Calculated properties

Compound, Case, Method, Remark, Result
gaseous Si(OH)2, name: dihydroxosilicon, binary-encounter-Bethe (BEB) theory on G0W0 levels//ωB97X-D3(BJ), not checked against measurements, Maxwellian electron-impact ionization rate coefficient at T_e = 2 eV 1.9e-16 m³/s; Maxwellian electron-impact ionization rate coefficient at T_e = 3 eV 1.5e-15 m³/s; Maxwellian electron-impact ionization rate coefficient at T_e = 5 eV 9.4e-15 m³/s; Maxwellian electron-impact ionization rate coefficient at T_e = 10 eV 4.8e-14 m³/s
decomposition of surface-bound (CH₃)₂NNH₂ to surface-bound CH₃N(CH₂)NH₂ and H on Ru(0001) with 2.9 coadsorbed PF₃ per nm², 1.02 nm² cell, harmonic transition-state theory on optB88-vdW//rev-vdW-DF2, "the same calculation in rev-vdW-DF2 missed its lab check on clean surfaces' barriers; any barrier to entering the layer is left out; may be too fast, as any rise to the separated fragments isn't counted", "log₁₀ of the reaction probability per gas-surface collision at 300 °C, without blocking by the layer 0.0"
(001)-oriented polar orthorhombic Hf₀.₅Zr₀.₅O₂ (space group Pca2_1) between short-circuited titanium-terminated TiN(111) electrodes, "8 cation planes thick, ordered alloy, rock-salt TiN strained to fit the film, abrupt single-domain model, polarization counted from cubic fluorite, with Ta in place of the metal of the electrode's first plane at its top interface, polarized away from the top interface, planes counted from the interface that the polarization points away from", r2SCAN+rVV10, not checked against measurements; the film became distorted at an interface, mean Bader charge per cation in cation plane 1 2.30 e; mean Bader charge per cation in cation plane 2 2.66 e; mean Bader charge per cation in cation plane 3 2.67 e; mean Bader charge per cation in cation plane 4 2.67 e; mean Bader charge per cation in cation plane 5 2.67 e; mean Bader charge per cation in cation plane 6 2.64 e
product adduct of the vapor-phase abstraction step TaBr₅ + GeH₃ → TaBr₄ + GeH₃Br, doublet, r2SCAN-D4//ωB97X-D3(BJ), not checked against measurements; strong spin-orbit coupling is left out, relative enthalpy ΔH at 298 K (isolated reactants taken as zero) -76.9 kJ mol⁻¹
Al(CH₃)₂BrCl* → Al(CH₃)₂Cl* + Br* step on Al-terminated D0₂₃-ZrAl₃(110), -, RPBE//rev-vdW-DF2, DFT didn't follow the whole path, forward activation barrier from the adsorbed reactant 0.50 eV
(101) surface of α-cristobalite SiO₂ with 4.9 Q³ silanols per nm², "reaction Al-O-H* + SiCl4 → Al-O-SiCl3* + HCl (next cycle's ligand exchange; following O-H* + AlMe3 → O-AlMe2* + CH4 and then O-AlMe2* + H2O → O-AlMe(OH)* + CH4 and then O-AlMe(OH)* + H2O → O-Al(OH)2* + CH4; the grafted Al is bonded to one O and one OH of the surface), 1.63 nm² cell", transition-state theory on HSE06-D3(BJ)//r2SCAN+rVV10, r2SCAN+rVV10 missed its lab check on barriers; a barrierless path may exist; the starting surface has a lower form, "decadic logarithm of the rate of passage over the barrier (s⁻¹ per empty site) starting from gas at 1 Torr and 100 °C 2.7; decadic logarithm of the rate of passage over the barrier (s⁻¹ per empty site) starting from gas at 1 Torr and 200 °C 2.3; decadic logarithm of the rate of passage over the barrier (s⁻¹ per empty site) starting from gas at 1 Torr and 300 °C 2.1; decadic logarithm of the rate of passage over the barrier (s⁻¹ per empty site) starting from gas at 1 Torr and 400 °C 2.0; log10 k for the surface reaction of the adsorbed reactant (k in s⁻¹, 100 °C) 6.5; log10 k for the surface reaction of the adsorbed reactant (k in s⁻¹, 200 °C) 7.5"
otherwise clean GaSb(110), "reaction AsHC(CH3)3* → AsH* + H* + CH2C(CH3)2(g) (β-hydride elimination; the group's β H atom goes to a surface Sb atom that is three or more bonds from its site) at two bonded surface atoms (Ga-AsHC(CH3)3 and Sb-H), 1.58 nm² cell", ωB97M-V//r2SCAN+rVV10, not checked against measurements, reaction energy to the separated products 2.39 eV
elementary step IrCl(CO)₃* → IrCl(CO)₂* + CO* on Ir(111) at an Al precoverage of 11.6 nm⁻², 1.03 nm² cell, harmonic transition-state theory on RPBE//rev-vdW-DF2, "the surface itself rearranges; an adsorbed state may be short-lived; it may split as it lands; the search may have missed a lower arrangement of the layer; the path may rise further; only an estimate, as no saddle converged; may be too fast, as any rise to the separated fragments isn't counted; further bonds break past the saddle", base-10 logarithm of the forward reaction rate constant in s⁻¹ at 200 °C -4.5; base-10 logarithm of the forward reaction rate constant in s⁻¹ at 300 °C -1.6; base-10 logarithm of the forward reaction rate constant in s⁻¹ at 400 °C 0.5